DFT results

| Crystal | Space group | System | Functional | Remark | Ideal strength under uniaxial strain (first maximum of the true stress) [GPa] | Critical engineering strain εc at peak tensile stress [%] | Ratio of theoretical strength to longitudinal modulus |
|---|---|---|---|---|---|---|---|
| NiAl | Pm-3m | in uniaxial strain normal to (110), lateral lattice held | r²SCAN | not checked against measurements; in r2SCAN an instability sets in before the peak | 30.5 | 21 | 0.094 |